Simulation summary

When C_O-Cl_O in monoclinic ZrO₂ (P2₁/c) (charge 0, spin 1/2, on the O site with 4 Zr at a mean 2.21 Å and the O site with 3 Zr at a mean 2.09 Å, about C1 symmetry, nucleus: Zr with 5 O at 2.06 to 2.26 Å, 1 C at 2.31 Å and 1 Cl at 2.43 Å, 2.31 Å from the atom with the most spin) is calculated with DD-PBE0 on HSE06 geometries (remark: this charge is never the stable one), the C_Q(⁹¹Zr) is -25.0 MHz and the atomic spin population (Voronoi partitioning) is 0.039 electrons.
We ran HSE06 hybrid DFT on Sr on Hf's site next to Ta on Hf's site in HfZrO4 (Pc) (polar orthorhombic phase, Hf and Zr in alternate (001) planes, charge 0, spin 1/2, about C1 symmetry, nucleus: Zr with 7 O at 2.01 to 2.33 Å, 2.1 Å from the atom with the most spin) (remark: this charge is never the stable one) and found that its C_Q(⁹¹Zr) is -16.6 MHz, its EFG asymmetry parameter η is 0.45, its atomic spin population (Voronoi partitioning) is -0.013 electrons, its integrated s spin density inside the atomic PAW sphere is -0.003 electrons, its p contribution to the site's PAW-sphere spin magnetisation is -0.001 electrons and its d-orbital spin population in the atom's PAW sphere is -0.010 electrons.